PBEsol ΔSCF on r2SCAN+rVV10 geometries run on amorphous HfO₂ surface with F at an areal density of 6.7 atoms/nm², surface Hf atom (bonded to 3 F and 3 O, and to Cl of the adsorbate; 2.6 Å below the adsorbate-free surface's top heavy atom) beside intact adsorbed TiCl4, adsorbate coverage of 0.84 per nm² (remark: its lab check passed, but had no case like this; one small patch, and a learned potential made the glass; the surface is metastable, as it has a lower form; a bond of the surface opens; less sure for a transition metal in a compound) finished: core-level Hf 4f7/2 binding-energy shift (relative to the substrate's own line) = 0.32 eV
DFT-HSE06 run on luzonite Ga₀.₇₅Al₀.₂₅As, Cr_Ga defect, ordered alloy (remark: this method missed its lab check) finished: highest stable charge = 1 e, lowest stable charge = -1 e
DFT-PBEsol run on bare (101̄0) surface of GaN, band of the symmetric Mo-N stretch of N bonded to three Ga and Mo (mixed with the Ga-N stretch of N bonded to three Ga and Mo; one mode per cell) at the reacting site after the step MoO2Cl2 → MoO2Cl* + Cl*, 1.0 nm² surface cell (remark: not checked against measurements; the product may have lower forms) finished: infrared intensity (per cell, field normal to the surface) = 24 km/mol
DFT-HSE06 run on ordered Hf₀.₅Zr₀.₅O₂ in Pc, Mn_Hf defect, polar orthorhombic phase, Hf and Zr in alternate (001) planes, charge -1, spin 2, about C1 symmetry, nucleus: Mn with 6 O at 1.93 to 2.44 Å, part of the defect and with the most spin (remark: transition-metal guests' couplings missed their lab check; the orbital term is left out, and may be large) finished: principal ⁵⁵Mn hyperfine value (smallest in size) = -50.0 MHz, principal ⁵⁵Mn hyperfine value (middle in size) = -140 MHz, principal ⁵⁵Mn hyperfine value (largest in size) = -142 MHz, core-polarization part of the isotropic ⁵⁵Mn hyperfine coupling = -249 MHz
RPBE on rescaled r2SCAN geometries run on PdSi in Pnma, free-standing 0.86 nm diameter [001] nanowire, 24 atoms per repeat, as Pd12Si12 (remark: not checked against measurements; partly reconstructed from the ideal cut) finished: excess energy over the bulk crystal (0 K) = 0.507 eV/atom, excess energy per nominal surface area (0 K) = 1.15 J/m²
DFT-PBEsol run on Y_Hf in the Mo(110)–m-HfO₂(010)–Mo(110) capacitor stack, interface 1, 2.6 Å from the electrode's outermost plane, site bonded to 1 Mo and 5 O, 9.4×10¹³ /cm² (remark: one site in one model) finished: number of Bader electrons that the electrode gains from the defect = -0.19, Bader charge of the Y atom = 1.99 e
DFT-r2SCAN run on amorphous Ga-Zn oxide (Ga:Zn = 2:1), Ga atom (bonded to 4 O; 3.49 Å from the defect) at interstitial H (charge -1; as a hydroxyl; nearest metals Ga at 2.4 Å, Ga at 2.6 Å, Ga at 2.9 Å, Zn at 3.0 Å and Ga at 3.1 Å) (remark: not checked against measurements; a learned potential made the glass; metals trap two of the electrons; without the cell's charged background, about 0.2 eV higher per unit of positive charge; with the core hole its sign may differ) finished: initial-state Ga 1s binding-energy shift (relative to its element's mean in the defect-free film) = 0.02 eV, initial-state Ga 1s binding-energy shift (relative to the same atom without the defect) = -0.47 eV
HSE06-D3(BJ)//r2SCAN+rVV10 with a CCSD(T) cluster correction run on 4H-SiC(0001) with a monolayer of H (one on each outermost Si atom), etch step (*C)3Si• + HF(g) → (*C)3SiF + H(g) (the dangling bond taking F from HF), cell area 0.98 nm² (remark: this method missed its lab check on barriers; a lower path may exist; on the hexagonally stacked one of this polytype's two terraces; semilocal DFT tends to lower or remove radicals' barriers) finished: activation barrier (from the adsorbed state) = 1.12 eV, transition-state energy (relative to the separated reactants) = 1.02 eV
r2SCAN+rVV10 run on oxygen vacancy with an added nitrogen atom near the interface of amorphous HfO₂ deposited on monolayer MoS₂, 1.1 angstroms inside the HfO₂ (amorphous) from interface 1 (remark: one site in one model; shallow levels aren't counted; the defect moves or rebonds away from this site; a stable charge may be missing; a more oxidized form may be more stable) finished: stable charge with the Fermi level at the VBM of monolayer MoS2 = 3 e, stable charge with the Fermi level at the CBM of monolayer MoS2 = -1 e
HSE06 ΔSCF on r2SCAN+rVV10 geometries run on AlN(0001), with three F for every four top Al atoms, C atom (bonded to 3 H and C; C-C 1.57 Å) of intact adsorbed ZnEt2, coverage 1.00 per nm² (remark: its lab check passed, but had no case like this; the slab has an unscreened polarization field; the slab's own field lowers the top's lines by roughly 0.55 eV against the substrate's; at best metastable, as a reacted form is lower; a bond of the surface opens) finished: core-level C 1s binding energy (from the vacuum level of the adsorbate-free surface, calibrated to one measured line) = 291.15 eV
optB88-vdW//rev-vdW-DF2 run on NO adsorbed on the (110) face of molybdenum already covered with 2.3 cyclopentadienyl ligands per square nanometer, supercell area of 1.75 nm² (remark: the same calculation in rev-vdW-DF2 missed its lab check on clean surfaces) finished: adsorption energy (negative if bound) = -3.95 eV
DD-RSH-CAM run on BiSbTe3 in P2/m, Re on Sb's site, an ordered alloy (remark: this method missed its lab check) finished: highest stable charge = 1 e, lowest stable charge = 0.00 e
DFT-HSE06 run on rutile TiO₂ in P4₂/mnm, V_Ti defect, μ_tot(q = 0) = 2 μB, μ_tot(q = -1) = 1 μB (remark: one charge is never the lowest (negative U); depends on the cell's size) finished: mass-weighted displacement ΔQ between the charge states (0/-1) = 5.66 amu^½ Å, largest displacement of an atom between the charge states (0/-1) = 0.96 Å
harmonic transition-state theory on RPBE//rev-vdW-DF2 run on reaction Ru(cymene)(tmm)* → Ru(cyclo[C(C(CH3)2)CHCHC(CH3)CHCH])(tmm)* + H* on Ru(0001) precovered with 10.1 H per nm², 1.59 nm² cell, cymene: p-cymene, tmm: trimethylenemethane (remark: the search may have missed a lower arrangement of the layer; any barrier to entering the layer is left out; may be too fast, as any rise to the separated fragments isn't counted) finished: log10 of the reaction probability per collision from the gas (300 °C, if the layer doesn't block it) = -21.6
PBEsol on r2SCAN geometries run on Nb₂N in P3̄1m, Rh impurity, Δμi ≤ 0 and vacancy E_f ≥ 0 as the only bounds on the rich limits, no limits from other compounds (remark: not checked against measurements; a lower, disordered structure isn't counted; this route is in doubt) finished: equilibrium activation energy of diffusion as an interstitial, from its most stable site (Nb-rich) = 3.83 eV, equilibrium activation energy of diffusion as an interstitial, from its most stable site (N-rich) = 5.43 eV
transition-state theory on rev-vdW-DF2//r2SCAN+rVV10 run on hydroxylated α-cristobalite SiO₂(101) (single silanols, 4.9 OH/nm²), reaction O-Zr(NMe2)3* + H2S → O-Zr(NMe2)2(SH)* + HNMe2 (co-reactant's ligand exchange; following O-H* + Zr(NMe2)4 → O-Zr(NMe2)3* + HNMe2; the grafted Zr is bonded to one O and one OH of the surface), cell area 1.63 nm² (remark: r2SCAN+rVV10 missed its lab check on barriers; the products lie above the transition state; the starting surface has a lower form) finished: log10 of the rate of crossing the barrier in s⁻¹ (from the gas at 1 Torr, per free site, 100 °C) = 4.6, log10 of the rate of crossing the barrier in s⁻¹ (from the gas at 1 Torr, per free site, 200 °C) = 4.0, log10 of the rate of crossing the barrier in s⁻¹ (from the gas at 1 Torr, per free site, 300 °C) = 3.6, log10 of the rate of crossing the barrier in s⁻¹ (from the gas at 1 Torr, per free site, 400 °C) = 3.4, log10 of the rate constant of crossing the barrier in s⁻¹ (from the adsorbed state, 100 °C) = 8.9, log10 of the rate constant of crossing the barrier in s⁻¹ (from the adsorbed state, 200 °C) = 9.6
DFT-PBEsol run on Co in P63/mmc, under a constant hydrostatic pressure of 8 GPa, in tension along [0001], other stresses relaxed, stress and strain counted from the hydrostatic state (remark: past the first instability in PBEsol) finished: true tensile stress (at 27.5% tensile strain) = 48.4 GPa, true tensile stress (at 30% tensile strain) = 48.3 GPa, true tensile stress (at 32.5% tensile strain) = 48.2 GPa, true tensile stress (at 35% tensile strain) = 47.8 GPa, true tensile stress (at 37.5% tensile strain) = 47.2 GPa
DFT-PBEsol run on CuAl₂ in I4/mcm, Ru randomly substituted for Cu, concentration 19% on the copper sublattice, 6.2 per 100 sites overall finished: root-mean-square displacement of the atoms from their lattice sites = 0.07 Å, largest principal strain against the perfect crystal at equal volume (in any cell, uncertain by up to 2 points) = 0.5 %
HSE06 ΔSCF on r2SCAN geometries run on diamond (C), S_C-Al_C complex, charge -1, atom: S with 3 C at 1.72 to 1.75 Å and 1 Al at 1.99 Å, part of the defect (remark: such values missed their lab check, which had only other elements; one k-point can split like atoms by about 0.3 eV) finished: core-level S 2p binding-energy shift (relative to S on C's site at charge +2) = -7.67 eV
ωB97M-V/SMD//B3LYP-D4 with no outer waters run on Au(C₂H₃O₂)(OH)(H₂O)₂⁺ (aq), square planar, singlet, ligand bound by 1 carboxyl O; ligand, in any protonation state: acetate finished: HOMO energy = -11.116 eV, LUMO energy (may be a diffuse state) = -1.675 eV, continuum solvation energy = -329.4 kJ/mol, dipole moment (about the center of mass) = 6.90 D
RPBE run on grain boundary diffusion of B along the Σ3(111)[11̄0] symmetric tilt boundary of fcc Rh (remark: the same calculation in r2SCAN missed its lab check) finished: energy of the substitutional B above the most stable state of B there = 1.17 eV, energy of the interstitial B above the most stable state of B there = 0.00 eV
DFT-r2SCAN run on monoclinic (P21/c) Hf0.25Zr0.75O2 with Ba on 3.12% of the cation sites and compensating vacancies on 1.56% of the O sites, stress-free, one quasi-random Zr24Hf7BaO63 cell (remark: not checked against measurements) finished: energy relative to the polar Pca21 phase = -36.7 meV per formula unit
r2SCAN+rVV10 run on Ti-doped 2H-MoS₂ (P63/mmc) with 4.17% of Mo sites substituted (7.7×10²⁰ cm⁻³), bulk layered crystal, charge-neutral dopants in a periodic supercell, lattice of the undoped host from r2SCAN+rVV10, local symmetry -6m2 (remark: not checked against measurements) finished: mean nearest-neighbor distance of Ti = 2.411 Å, displacement of Ti from the lattice site = 0.00 Å, mean nearest-neighbor distance of the replaced atom in the undoped host = 2.405 Å
DFT-HSE06 run on InAlP2 in P-4m2, Sr on In's site (remark: not checked against measurements) finished: lowest stable charge = -1 e
r2SCAN on HSE06 geometries run on theta-Al₂O₃, V_O-V_O complex, charge state +1, total spin 1/2, O sites with CN = 3 (avg. O–Al 1.83 Å) and CN = 3 (avg. 1.79 Å), point group ≈ C1 (remark: this charge is never the stable one) finished: net spin on all the Al atoms = 0.71 electrons, net spin on all the O atoms = 0.29 electrons
CCSD(T)//ωB97X-D3(BJ) run on formation of the FeF(CO)₂⁺/F⁻ ion pair in electron collisions with free FeF₂(CO)₂ molecules (remark: not checked against measurements) finished: thermochemical threshold energy at 0 K = 8.91 eV
rev-vdW-DF2//r2SCAN+rVV10 run on fluorinated (111) facet of bixbyite In₂O₃ carrying 3.4 F per square nanometre, ligand transfer F* + SiCl2(CH3)2 → Cl* + SiFCl(CH3)2, which hands Cl to a top In atom (originally bonded to 3 O and 3 F), 1.78 nm² supercell (remark: not checked against measurements) finished: energy of the most strongly bound state found (relative to the separated reactants) = -1.68 eV, reaction energy (from the most strongly bound state found to the separated products) = 0.70 eV
LAK on r2SCAN geometries run on amorphous 3:2:1 indium-gallium-zinc oxide, Ga atom (bonded to 4 O; 3.42 Å from the defect) at an O vacancy holding one H (charge +1; as H on metal; the missing O was bonded to 1 In, 2 Ga and 1 Zn; nearest metals Ga at 1.8 Å, In at 2.0 Å, Ga at 2.6 Å, Zn at 3.1 Å and Ga at 3.2 Å) (remark: such values missed their lab check; a learned potential made the glass; the sign means little, as η is near 1) finished: quadrupole coupling C_Q of ⁷¹Ga = -10.5 MHz
r2SCAN+rVV10 run on Pca2₁ Hf₀.₅Zr₀.₅O₂:N (3.12% anion-site substitution, 1.56% of O sites vacant for charge compensation), (111) thin film under -2% biaxial strain, one quasirandom Hf₁₆Zr₁₆O₆₁N₂ supercell finished: effective coordination number of Hf = 6.7, mean bond length of Hf = 2.120 Å, effective coordination number of Zr = 6.7, mean bond length of Zr = 2.131 Å, effective coordination number of O = 3.4, mean bond length of O = 2.124 Å
rev-vdW-DF2 with HSE06 band edges run on MgAl2O4 spinel in Fd-3m, Bi on Al's site, with the pure elements as reservoirs (remark: not checked against measurements) finished: formation energy with Fermi level in mid gap = 8.07 eV, most stable charge with Fermi level in mid gap = 0.00 e
DFT-r2SCAN run on Ir interstitial in a-MgAl₂O₄, charge state +2, EF at midgap, averaged over the lowest-energy site of each cell (remark: not checked against measurements; a learned potential made the glass) finished: solution energy (against bulk Ir) = 5.10 eV, solution energy (against a free Ir atom) = -2.00 eV
HSE06 on r2SCAN geometries run on amorphous Ga-Zn oxide (Ga:Zn = 1:5), Zn atom (bonded to 4 O; 2.92 Å from the defect) at an O vacancy holding one H (charge +1; as H on metal; the missing O was bonded to 5 Zn; nearest metals Zn at 2.1 Å, Zn at 2.1 Å, Zn at 2.4 Å, Zn at 2.4 Å and Zn at 2.8 Å) (remark: such values missed their lab check; a learned potential made the glass) finished: quadrupole coupling C_Q of ⁶⁷Zn = 35.4 MHz